DFT results

At the r²SCAN+rVV10 level, HfCl4 adsorbed on a full inhibitor layer of FC6H4NH2 (bound by FC6H4NH2 → C6H5NF* + ½ H2; 2.7 per nm²), less one molecule per cell, on clean W(110) (cell footprint 1.48 nm²) shows a shortest adsorbate–surface Cl–W distance (Cl of the adsorbate, W of the surface) of 2.57 Å, a closest Hf···N contact, Hf of the molecule to N of an inhibitor of 2.27 Å, an elevation of the precursor's Hf above the highest non-hydrogen atom of the undisturbed layer of 0.3 Å and a Q_Bader(adsorbate) of -0.16 e.